{"compound": "CH3CHCH2 adsorbed on Ir(100)", "method": "rev-vdW-DF2", "zero-point energy change on adsorption [eV]": 0.02, "net Bader charge on the adsorbate [e]": -0.06, "work function change on adsorption (one adsorbate per 1.19 nm²) [eV]": -0.54, "highest harmonic wavenumber of the adsorbate [cm-1]": 3010}
{"compound": "perovskite (BaTiO₃)_8 containing 3 Ba-site La and 3 Ti-site Al", "system": "one SQS supercell, lattice and ions fully relaxed", "method": "DFT (PBEsol)", "remark": "not checked against measurements", "energy relative to 0.625 perovskite BaTiO3 + 0.375 perovskite LaAlO3 [meV per formula unit]": 140.1}
{"compound": "the reaction MoCp(CO)(NO)* → MoCp(NO)* + CO* on Mo(111)", "method": "optB88-vdW//rev-vdW-DF2", "remark": "this method puts whole depositions too far uphill", "reaction energy (each species adsorbed separately) [eV]": 0.23}
{"compound": "amorphous InZnO_x (In/Zn = 1/5)", "system": "O atom (bonded to 4 Zn; 2.67 Å from the defect) at an O vacancy (charge +2; the missing O was bonded to 4 Zn; nearest metals Zn at 1.9 Å, Zn at 1.9 Å, Zn at 2.1 Å, Zn at 2.3 Å and Zn at 3.4 Å)", "method": "HSE06 on r2SCAN geometries", "remark": "such values missed their lab check; a learned potential made the glass; includes a lasting rearrangement of the glass; the sign means little, as η is near 1", "quadrupole coupling C_Q of ¹⁷O [MHz]": 3.67}
{"compound": "transition state of the gas-phase protolysis Cu(iPr-amd) + HN(CH3)2 → Cu(N(CH3)2) + HiPr-amd", "system": "singlet path; HiPr-amd: N,N'-diisopropylacetamidine, iPr-amd: N,N'-diisopropylacetamidinate", "method": "ωB97X-D3(BJ)", "Cu-N distance (breaking bond) [Å]": 1.92, "Cu-N Mayer bond order (breaking bond)": 0.58, "H-N distance (breaking bond) [Å]": 1.37, "H-N Mayer bond order (breaking bond)": 0.49, "Cu-N distance (forming bond) [Å]": 1.93, "Cu-N Mayer bond order (forming bond)": 0.61}
{"compound": "polar orthorhombic (space group No. 29) Hf₀.₅Zr₀.₅O₂ co-substituted with La (12.5% of cation sites) and Ti (6.25% of cation sites) plus compensating O-site vacancies (3.12% of O sites)", "system": "zero pressure, one Hf₁₃Zr₁₃La₄Ti₂O₆₂ SQS", "method": "hybrid DFT (HSE06)", "mean static permittivity (at fixed strain)": 25.0, "static permittivity along the long axis a (at fixed strain)": 21.8, "static permittivity along b (at fixed strain)": 25.1, "static permittivity along the polar axis c (at fixed strain)": 28.1}
{"compound": "ligand exchange Co(acac)2 + BCl₃ → Co(acac)Cl + BCl₂OC(CH₃)(CHC(CH₃)(O)) in the gas phase", "system": "acac: acetylacetonate", "method": "transition-state theory with Eckart tunneling on r2SCAN-D4//ωB97X-D3(BJ)", "remark": "not checked against measurements; overstated, as the saddle lies below the reactants", "log10 of the rate constant in cm³ molecule⁻¹ s⁻¹ (100 °C, high-pressure limit)": -11.6, "log10 of the rate constant in cm³ molecule⁻¹ s⁻¹ (200 °C, high-pressure limit)": -12.3, "log10 of the rate constant in cm³ molecule⁻¹ s⁻¹ (300 °C, high-pressure limit)": -12.7, "log10 of the rate constant in cm³ molecule⁻¹ s⁻¹ (400 °C, high-pressure limit)": -13.0}
{"compound": "amorphous In-Ga-Zn oxide (In:Ga:Zn = 3:1:1)", "system": "In atom (neighbours O at 2.04, 2.05, 2.09, 2.10 and 2.45 Å; nearest metal Ga at 2.92 Å; 2.27 Å from the defect) at an O vacancy (charge +2; the missing O was bonded to 2 In and 1 Ga; nearest metals Ga at 1.7 Å, In at 2.1 Å, In at 2.3 Å, In at 3.2 Å and Ga at 3.3 Å)", "method": "DFT (r2SCAN)", "remark": "such values missed their lab check, which had only other elements; a learned potential made the glass", "quadrupole coupling C_Q of ¹¹⁵In [MHz]": 192, "field-gradient asymmetry η": 0.44}
{"compound": "amorphous InGaO_x (In/Ga = 1/1)", "system": "Ga atom (neighbours O at 1.87, 1.87, 1.95, 1.98 and 2.20 Å; nearest metal Ga at 2.89 Å; 2.14 Å from the defect) at an O vacancy (charge +2; the missing O was bonded to 2 In and 2 Ga; nearest metals Ga at 2.0 Å, Ga at 2.1 Å, In at 2.4 Å, In at 2.5 Å and Ga at 3.2 Å)", "method": "r2SCAN ΔSCF", "remark": "not checked against measurements; a learned potential made the glass; without the cell's charged background, about 0.2 eV higher per unit of positive charge", "core-level Ga 2p binding-energy shift (relative to its element's mean in the defect-free film) [eV]": 0.04}
{"compound": "RuSi (ruthenium silicide)", "space_group": "#221", "system": "vacancy-mediated In diffusion, substitutional on the Si site, paired with V_Si", "method": "optB86b-vdW on r2SCAN geometries", "remark": "the same calculation in r2SCAN missed its lab check", "activation energy of diffusion at a fixed vacancy concentration [eV]": 1.98}
{"compound": "amorphous InGaO_x (In/Ga = 1/5)", "system": "O atom (neighbours Ga at 1.82 Å (which has 4 O), In at 2.12 Å (6 O), In at 2.20 Å (6 O)), quenched structure 7, no defects, broadening of 1 eV, energy axis shifted so the ZnO peak matches experiment", "method": "LAK with a full core hole on r2SCAN geometries", "remark": "such values missed their lab check; a learned potential made the glass", "onset of the O K-edge absorption (where the cross-section reaches 0.25 Mb) [eV]": 531.91, "centroid of the O K-edge absorption (over 528 to 548 eV) [eV]": 538.60, "peak energy of the O K-edge absorption (1st of 4 peaks) [eV]": 533.6, "peak energy of the O K-edge absorption (2nd of 4 peaks) [eV]": 536.2, "peak energy of the O K-edge absorption (3rd of 4 peaks) [eV]": 539.0, "peak energy of the O K-edge absorption (4th of 4 peaks) [eV]": 544.3}
{"compound": "Al₃Sc intermetallic", "space_group": "#221", "system": "Bi dopant on a Sc site (BiSc)", "method": "RPBE on r2SCAN geometries", "remark": "not checked against measurements", "solution energy (against bulk Bi and bulk Sc) [eV]": 4.45}
{"compound": "zinc blende InP", "system": "N-vacancy pair (NP–VIn), q = -2, S = 1/2, approximate Cs symmetry", "method": "PBEsol on HSE06 geometries", "net spin on all the In atoms [electrons]": 0.06, "net spin on all the N atoms [electrons]": 0.02, "net spin on all the P atoms [electrons]": 0.92}
{"compound": "GaSb-I", "system": "Naᵢ diffusion, path: the lowest for long-range travel, charge +1", "method": "hybrid DFT (HSE06)", "remark": "not checked against measurements", "migration barrier [eV]": 0.92, "migration volume (positive if pressure raises the barrier) [Å³]": 6.2, "slope of the migration barrier with tensile biaxial strain in the (001) plane [meV/%]": -24, "slope of the migration barrier with tensile strain under uniaxial stress along [110] (minimum over orientations) [meV/%]": -33, "slope of the migration barrier with tensile strain under uniaxial stress along [110] (maximum over orientations) [meV/%]": 10}
{"compound": "Ru at the Rh(111)/N-terminated wurtzite AlN(0001̄) coincidence interface", "system": "optimal segregation site, A = 0.75 nm² per solute, coincidence lattice of 4:3 surface meshes, azimuthal rotation 30°, AlN strained by -0.1% and -0.1%", "method": "DFT (r2SCAN)", "remark": "an idealized interface, with no sites tried inside the AlN", "shortest Ru-Rh distance from the solute [Å]": 2.60, "Bader charge of the Ru solute [e]": 0.27, "Hirshfeld magnetic moment of the Ru solute [μB]": 0.00, "Voronoi volume of the Ru solute [Å³]": 13.4}
{"compound": "CH₃ adsorbate on tetragonal MoSi₂(112) (Si termination) precovered with PF₃ at 4.0 nm⁻²", "system": "slab area 1.24 × 10⁻¹⁴ cm² per cell", "method": "RPBE//rev-vdW-DF2", "remark": "the same calculation in rev-vdW-DF2 missed its lab check on clean surfaces; the surface itself rearranges; the layer rearranges into a lower form than its reference; an adsorbed state may be short-lived; the layer has a lower arrangement that the search missed; the search may have missed a lower arrangement of the layer", "adsorption energy (negative if bound) [eV]": -2.30}
{"compound": "aqueous WO₂(OH)-OWO₂OH + H₃PO₄ reaction (W–O cleavage, WO₃ cluster model)", "system": "1 M etchant, 6 more waters treated explicitly, bond from the metal to the incoming group forms first", "method": "PBE0-D3(BJ)/SMD//B3LYP-D4", "remark": "this method missed its lab check; the change with temperature is unreliable; the vibrations don't confirm a saddle; the metal has fewer neighbors than in many solids, so may react far more easily than its film; the metal may hold too few waters; ωB97M-V's barriers on metals are below measured ones; forms with a further bridge, which can be much lower, were left out", "log10 of the Eyring rate per bond in s⁻¹ (80 °C, 1 mol/L of etchant)": 7.2, "log10 of the Eyring rate per bond in s⁻¹ (160 °C, 1 mol/L of etchant)": 8.2}
{"compound": "reactant complex (RC) for the insertion reaction Ta(CH₃)₃Cl₂ + SiCl₂ → Ta(SiCl₃)(CH₃)₃Cl in the gas phase", "system": "multiplicity: singlet", "method": "ωB97X-D3(BJ)", "entropy at 298 K and 1 bar relative to the separated reactants [J/(mol K)]": -171.0, "Ta-Cl distance (additional bond between the two reactants) [Å]": 2.87, "Ta-Cl Mayer bond order (additional bond between the two reactants)": 0.29, "total Hirshfeld charge on the first reactant's atoms [e]": 0.08}
{"compound": "polar orthorhombic (Pca21) ZrO₂ with La on 6.25% of the cation sites and Cl on 3.12% of the anion sites", "system": "zero pressure, one Zr₃₀La₂O₆₂Cl₂ SQS", "method": "hybrid DFT (HSE06)", "remark": "not checked against measurements", "theoretical band gap (counting any defect levels) [eV]": 5.37}
{"compound": "diffusion of the F interstitial or interstitialcy along the (11-21) twin boundary in WC-type TaN", "method": "DFT (r2SCAN)", "remark": "not checked against measurements", "segregation energy from the same defect in bulk TaN (negative if bound) [eV]": -1.11}
{"compound": "first transition state in the aqueous cleavage of the Si-O bond of SiF3-OGa(OH)2(H2O) (a cluster model of a silicate of Ga) by water", "system": "3 further explicit waters, in pure water, associative path; at this point: Si-O forms and H transfer", "method": "ωB97M-V/SMD//B3LYP-D4", "Si-O Wiberg bond order (bond to the leaving group)": 0.82, "intrinsic atomic orbital charge on the central Si [e]": 2.00, "intrinsic atomic orbital charge on the leaving O [e]": -1.03, "Si-O Wiberg bond order (forming bond)": 0.41}
{"compound": "Cs adatom on a free-standing 1T-ZrS₂ monolayer with a nearest-neighbour S divacancy across the layer, one vacancy in the top and one in the bottom face", "method": "rev-vdW-DF2 on r2SCAN+rVV10 geometries", "remark": "the same calculation in r2SCAN+rVV10 missed its lab check; the empty opening is metastable", "binding energy (at its deepest site, against the free atom, positive if bound) [eV]": 2.68, "energy relative to the free atom (at the transition state for passing through) [eV]": 0.00, "energy relative to an adatom on the pristine sheet (at its deepest site) [eV]": 0.34, "energy relative to an adatom on the pristine sheet (at the transition state for passing through) [eV]": 3.02}
{"compound": "the reaction Ni(dmap)2* → Ni(dmap)* + dmap* on Ni/Si-terminated NiSi(111) precovered with 10.4 O per nm²", "system": "1.54 nm² cell, dmap: 1-dimethylamino-2-propoxide", "method": "RPBE//rev-vdW-DF2", "remark": "this method puts whole depositions too far uphill; the surface itself rearranges; the layer rearranges into a lower form than its reference; an adsorbed state may be short-lived; the layer has a lower arrangement that the search missed; may include a further rebuilding of the surface", "reaction energy (each species adsorbed separately) [eV]": -2.65}
{"compound": "bare TiN(111), ending in Ti", "system": "O atom (bonded to 3 Ti of the surface; one of 4 alike) of reacted RuO4 (split into Ru (on Ti) and 4 × O (on Ti)), adsorbed at an areal density of 1.08/nm²", "method": "r2SCAN+rVV10", "remark": "other products may be lower", "shortest bond length O-Ti (to the surface) [Å]": 1.94, "longest bond length O-Ti (to the surface) [Å]": 1.99, "height above the adsorbate-free surface's top heavy atom [Å]": 1.1}
{"compound": "gas-phase dissociative electron attachment e⁻ + CoCp(PH3) → Co(PH3) + Cp⁻", "method": "CCSD(T)//ωB97X-D3(BJ)", "remark": "not checked against measurements; some of this molecule's thresholds have a large triples correction; a ground state's spin is unsure", "thermochemical threshold energy at 0 K [eV]": 2.63}
{"compound": "SiO₂ on (111)-oriented Si", "system": "O atom (bonded to 2 Si at 1.62 to 1.64 Å with an angle of 140°; 2.6 Å from the defect's centre; 5.1 Å into the amorphous SiO2 from the other interface) at an O vacancy (charge 0; 5.6 Å into the amorphous SiO2 from the interface) in a stack", "method": "PBEsol ΔSCF on HSE06 geometries", "remark": "atoms' shifts narrowly missed their lab check; one small model of the interface", "core-level O 1s binding-energy shift (relative to the same atom without the defect) [eV]": -0.33, "initial-state part of the O 1s shift (relative to the same atom without the defect) [eV]": -0.09, "final-state (screening) part of the O 1s shift (relative to the same atom without the defect) [eV]": -0.24}
{"compound": "clean (110) surface of InAs", "system": "C atom (in C2H6N; bonded to 3 H and N; one of 2 alike) of the adsorbed product of the step SiMe3(NMe2) → SiMe3* + NMe2*, adsorbed at an areal density of 0.64/nm²", "method": "PBEsol ΔSCF on r2SCAN+rVV10 geometries", "remark": "not checked against measurements; the product may have lower forms", "core-level C 1s binding-energy shift (relative to C bonded to 3 H and N in gaseous SiMe3(NMe2)) [eV]": -1.63}
{"compound": "α-Al₂O₃", "space_group": "#167", "system": "Zn-vacancy pair (ZnAl–VAl), charge -1, spin 3/2, about C1 symmetry, nucleus: Zn with 6 O at 1.93 to 2.18 Å, part of the defect, 4.69 Å from the atom with the most spin", "method": "PBEsol on HSE06 geometries", "remark": "the ground state is unsure; the isotropic part lacks core polarization", "isotropic ⁶⁷Zn hyperfine coupling a [MHz]": -7.84, "axial ⁶⁷Zn hyperfine coupling b (A∥ = a + 2b) [MHz]": 3.19}
{"compound": "reaction Co(Me-amd)2* → Co(CH3NC(CH2)NCH3)(Me-amd)* + H* on Si-terminated CoSi2(111) precovered with 8.1 Cl per nm²", "system": "1.49 nm² cell, Me-amd: N,N'-dimethylacetamidinate", "method": "RPBE//rev-vdW-DF2", "remark": "the surface itself rearranges; includes a transfer of charge that depends on the cell, and is probably overstated", "activation barrier from the adsorbed reactant [eV]": 3.23}
{"compound": "initially unpassivated rhodium (111) surface with fluorine adsorbed to an areal density of 12.1 atoms/nm²", "system": "periodic surface cell, 0.75 nm² in area", "method": "r2SCAN+rVV10", "remark": "a rebuilt layer, which a real surface needn't reach; r2SCAN+rVV10's magnetism here may be an artefact", "mean Bader charge before the modification (lifted surface Rh bonded to 4 F of the added atoms) [e]": -0.05, "mean Bader charge after the modification (lifted surface Rh bonded to 4 F of the added atoms) [e]": 1.22}
{"compound": "layered perovskite Sr₄Ti₃O₁₀ (Ruddlesden-Popper type) with Sn occupying 2 of the Ti sites in every 2 formula units", "system": "lowest arrangement found, stress-free, space group Cmce", "method": "r2SCAN+rVV10", "remark": "not checked against measurements; the Ruddlesden-Popper cell can't hold tilts that may lower it; functionals give different space groups", "effective coordination number of Ti": 6, "largest displacement of Ti from its ideal site [Å]": 0.11, "mean bond length of Sn [Å]": 2.036, "shortest bond of Sn [Å]": 2.019, "effective coordination number of Sn": 6, "largest displacement of Sn from its ideal site [Å]": 0.00}
{"compound": "monolayer WSe₂ sheet", "system": "etch step O3(g) → O (on 1 Se) + O2 (near the surface, with no covalent bond to it) (O3 breaking its O-O bond), periodic surface cell, 1.51 nm² in area", "method": "r2SCAN+rVV10", "zero-point correction to the activation barrier (from the adsorbed state) [eV]": -0.05, "zero-point correction to the transition-state energy (relative to the separated reactants) [eV]": -0.01, "zero-point correction to the adsorption energy before reaction [eV]": 0.04}